Simulation summary

When hafnium tungstate (P-3m1) ((0001) in-plane biaxial strain of +1%) is calculated with HSE06+D3(BJ), the theoretical band gap is 5.1 eV. When SiC2N4 (Pn-3m) (+3% biaxial strain in the (001) plane, other dimensions held) is calculated with DSH (remark: doubtful: the step to a band edge, which was taken from another method's bands, may not hold here), the theoretical smallest direct gap is 7.477 eV. We ran PBEsol on ScGa2AlN4 (Pm) and found that its volume is 12 Å³ per atom. We ran PBEsol on LaWO4 (C2/c) and found that its formation energy is -2.8 eV per atom. When Ti2ZrTaW4Si4 (Amm2) (at the lattice parameters of Hf2ZrTaW4Si4) is calculated with PBEsol, the elastic Debye temperature is 413.4 K. We ran GW (G0W0@r2SCAN) on Ga6BAs7 (R3m) (at the lattice parameters of Al6BAs7) and found that its theoretical band gap is 0.7 eV. When AgLi2IrH6 (P-3m1) ((0001) in-plane biaxial strain of -0.5%) is calculated with PBEsol, the energy relative to the unstrained cell is 0.180 meV/atom and the mean in-plane stress, positive in tension is -0.401 GPa. We ran r2SCAN on HfVO4 (C2/m) (+2.4% biaxial strain in the (001) plane) and found that its largest spin moment on one atom is 1.022 μB, its energy relative to the unstrained cell is 13.58 meV/atom and its mean in-plane stress, positive in tension is 7.051 GPa. When MgCu2SnTe4 (Amm2) is calculated with SevenNet-l3i5 (machine-learned potential), the volume is 31 Å³ per atom. We ran MS-PBEl on LaLu5IrTe2 (Amm2) (remark: doubtful: it includes the strain energy of another functional's geometry) and found that its formation energy is -0.8 eV per atom. When CsLaSi2O6 (P4/mmm) is calculated with SevenNet-0 (machine-learned potential), the lowest optical phonon at the zone centre (negative if imaginary) is -324.5 cm⁻¹. We ran AM05 on MgZnMo2As4 (P-3m1) and found that its density of states within about 0.2 eV of the Fermi level is 0.280 states/eV per atom. When Co3Ti2Si (P-3m1) is calculated with PET-OMat-S (machine-learned potential), the elastic constant C44 is 82.75 GPa, the Poisson's ratio (Hill average) is 0.287, the longitudinal speed of sound in a polycrystal is 6.678 km/s, the transverse speed of sound in a polycrystal is 3.648 km/s and the elastic Debye temperature is 524.0 K. When KNaBeGeCl6 (R3) ((0001) in-plane biaxial strain of -1%) is calculated with PBEsol, the electron effective mass is 1.15 electron masses. We ran HSE03 on La6C2BiSb (Fm-3m) and found that its Poisson's ratio (Hill average) is 0.234, its longitudinal speed of sound in a polycrystal is 4.181 km/s, its transverse speed of sound in a polycrystal is 2.463 km/s and its elastic Debye temperature is 267.2 K. When NaZn4As3 (R-3m) (+0.8% uniaxial strain along [11-20]) is calculated with r2SCAN, the theoretical band gap is 0.3 eV.